{"compound": "Sr2LuWO6", "space_group": "C2/m", "system": "neutral Sr interstitial, 30-atom cell, from the pure elements", "method": "PBEsol", "remark": "doubtful: two programs disagree under PBEsol", "energy of formation [eV]": 4.90}
{"compound": "Nb2TiC3", "space_group": "C2/m, No. 12", "system": "neutral niobium vacancy defect (Vac_{Nb}) (site 3 of 3), relative to the pure elements, supercell of 36 atoms", "method": "PBEsol", "energy of formation [eV]": 5.96}
{"compound": "Rb2NaAsF6", "space_group": "Fm-3m, No. 225", "system": "neutral sodium vacancy defect (Vac_{Na}), relative to the pure elements, supercell of 40 atoms", "method": "MACE-MPA-0+D3(BJ) (machine-learned potential)", "energy of formation [eV]": 3.76}
{"compound": "Ir3Ni7", "space_group": "C2/m, No. 12", "system": "neutral hydrogen interstitial (H_{i}), 30-atom cell, Ir-rich growth conditions", "method": "r2SCAN+SOC", "remark": "doubtful: it includes the strain energy of another functional's geometry", "energy of formation [eV]": 0.31}
{"compound": "TiMoCN", "space_group": "P63mc", "system": "neutral N vacancy, 32-atom cell, from the pure elements", "method": "SevenNet-l3i5 (machine-learned potential)", "energy of formation [eV]": 1.78}
{"compound": "Rb2ThSnS4", "space_group": "P2/m, No. 10", "system": "neutral rubidium vacancy defect (Vac_{Rb}) (site 1 of 2), relative to the pure elements, supercell of 32 atoms", "method": "r2SCAN+D3(BJ)", "energy of formation [eV]": 2.85}
{"compound": "RuFeP4", "space_group": "P2/m", "system": "neutral Ru vacancy, 24-atom cell, from the pure elements", "method": "PBEsol", "energy of formation [eV]": 4.00}
{"compound": "Ga8P5As3", "space_group": "P1, No. 1", "system": "neutral phosphorus antisite on the arsenic site (P_{As}) (site 2 of 3), relative to the pure elements, supercell of 32 atoms", "method": "MS2", "remark": "doubtful: it includes the strain energy of another functional's geometry", "energy of formation [eV]": -0.19}
{"compound": "HfW3N2", "space_group": "P4mm, No. 99", "system": "neutral tungsten vacancy defect (Vac_{W}) (site 2 of 3), relative to the pure elements, supercell of 24 atoms", "method": "MACE-MPA-0 (machine-learned potential)", "energy of formation [eV]": 1.13}
{"compound": "PtPd2Ag3", "space_group": "P-3m1, No. 164", "system": "neutral silver antisite on the platinum site (Ag_{Pt}), relative to the pure elements, supercell of 36 atoms", "method": "LAK", "remark": "doubtful: it includes the strain energy of another functional's geometry", "energy of formation [eV]": 0.02}
{"compound": "Y2Sc4InN7", "space_group": "R-3m", "system": "neutral Y vacancy, 42-atom cell, from the pure elements", "method": "MACE-MPA-0 (machine-learned potential)", "energy of formation [eV]": 5.88}
{"compound": "LiNiF3", "space_group": "R-3, No. 148", "system": "neutral nickel antisite on the lithium site (Ni_{Li}), relative to the pure elements, supercell of 40 atoms", "method": "WC", "remark": "doubtful: it includes the strain energy of another functional's geometry", "energy of formation [eV]": 5.25}
{"compound": "PdNi3Ga3Al", "space_group": "R3", "system": "neutral Al vacancy, 32-atom cell, from the pure elements", "method": "HSE06", "remark": "doubtful: it includes the strain energy of another functional's geometry", "energy of formation [eV]": 3.14}
{"compound": "B2 WMo", "space_group": "Pm-3m", "system": "neutral Mo-on-W antisite, 32-atom cell, Mo-rich", "method": "r²SCAN", "energy of formation [eV]": 0.01}
{"compound": "BaMg4Pd", "space_group": "Pmma", "system": "neutral Pd vacancy, 24-atom cell, from the pure elements", "method": "SG4", "remark": "doubtful: it includes the strain energy of another functional's geometry", "energy of formation [eV]": 1.92}
{"compound": "CuGePSe", "space_group": "R3m, No. 160", "system": "neutral phosphorus antisite on the selenium site (P_{Se}), relative to the pure elements, supercell of 28 atoms", "method": "PET-OMat-S (machine-learned potential)", "energy of formation [eV]": 0.61}
{"compound": "CuIn2Sn2", "space_group": "C2/c", "system": "neutral Sn interstitial, 30-atom cell, from the pure elements", "method": "SevenNet-l3i5 (machine-learned potential)", "energy of formation [eV]": 0.75}
{"compound": "Ge2Si", "space_group": "Pmm2, No. 25", "system": "neutral germanium vacancy defect (Vac_{Ge}) (site 5 of 8), 48-atom cell, Si-rich growth conditions", "method": "PET-MAD-S 1.6 (machine-learned potential)", "energy of formation [eV]": 3.15}
{"compound": "Y2PdCu3Ga4", "space_group": "P-4m2, No. 115", "system": "neutral yttrium vacancy defect (Vac_{Y}), relative to the pure elements, supercell of 30 atoms", "method": "MACE-MPA-0 (machine-learned potential)", "energy of formation [eV]": 3.49}
{"compound": "calcium titanate (CaTiO3)", "space_group": "R-3, No. 148", "system": "neutral calcium antisite on the titanium site (Ca_{Ti}), relative to the pure elements, supercell of 40 atoms", "method": "MACE-MPA-0 (machine-learned potential)", "remark": "doubtful", "energy of formation [eV]": 4.88}
{"compound": "CaPbTi2O6", "space_group": "Amm2, No. 38", "system": "neutral oxygen vacancy defect (Vac_{O}) (site 3 of 4), relative to the pure elements, supercell of 30 atoms", "method": "LDA", "remark": "doubtful: it includes the strain energy of another functional's geometry", "energy of formation [eV]": 5.57}
{"compound": "Zr3Pd5", "space_group": "P4/mmm, No. 123", "system": "neutral zirconium antisite on the palladium site (Zr_{Pd}) (site 2 of 3), 32-atom cell, Zr-rich growth conditions", "method": "PBEsol", "energy of formation [eV]": 0.99}
{"compound": "antiperovskite rubidium auride oxide", "system": "neutral oxygen vacancy defect (Vac_{O}), relative to the pure elements, supercell of 40 atoms", "method": "HSE06", "remark": "doubtful: it includes the strain energy of another functional's geometry", "energy of formation [eV]": 2.56}
{"compound": "Mn6GeSi", "space_group": "P4/mmm, No. 123", "system": "neutral germanium antisite on the manganese site (Ge_{Mn}) (next to 8 Mn and 4 Si), relative to the pure elements, supercell of 32 atoms", "method": "PBEsol", "energy of formation [eV]": 0.10}
{"compound": "In4SbSe3", "space_group": "I4/mmm", "system": "neutral Sb-on-Se antisite (site 2 of 2), 32-atom cell, from the pure elements", "method": "r²SCAN", "energy of formation [eV]": 0.94}
{"compound": "Ru5Ir", "space_group": "P-62m, No. 189", "system": "neutral ruthenium antisite on the iridium site (Ru_{Ir}), 36-atom cell, Ir-rich growth conditions", "method": "r2SCAN+SOC", "energy of formation [eV]": 0.24}
{"compound": "Ti2InGa", "space_group": "P4/mmm, No. 123", "system": "neutral oxygen interstitial (O_{i}), relative to the pure elements, supercell of 32 atoms", "method": "BEEF-vdW", "remark": "doubtful: it includes the strain energy of another functional's geometry", "energy of formation [eV]": -2.73}
{"compound": "GaAl2N2As", "space_group": "P3m1", "system": "neutral N vacancy (site 1 of 4), 48-atom cell, from the pure elements", "method": "LDA", "remark": "doubtful: it includes the strain energy of another functional's geometry", "energy of formation [eV]": 2.71}
{"compound": "zinc bromide (ZnBr2)", "system": "neutral bromine vacancy defect (Vac_{Br}) in a sheet, 36-atom cell, Zn-rich growth conditions", "method": "HSE06", "remark": "doubtful: it includes the strain energy of another functional's geometry", "energy of formation [eV]": 2.68}
{"compound": "Tl3FeCl5", "space_group": "Fmmm", "system": "neutral Tl vacancy (14-fold site), 36-atom cell, from the pure elements", "method": "PBEsol", "energy of formation [eV]": 0.60}
{"compound": "K2MgSnTe4", "space_group": "I-42m, No. 121", "system": "neutral magnesium vacancy defect (Vac_{Mg}), relative to the pure elements, supercell of 32 atoms", "method": "HSE06", "remark": "doubtful: it includes the strain energy of another functional's geometry", "energy of formation [eV]": 4.04}
{"compound": "pyrite-type palladium pernitride", "space_group": "Pa-3, No. 205", "system": "neutral nitrogen self-interstitial (N_{i}), 48-atom cell, Pd-rich growth conditions", "method": "rev-vdW-DF2", "remark": "doubtful: it includes the strain energy of another functional's geometry", "energy of formation [eV]": 2.72}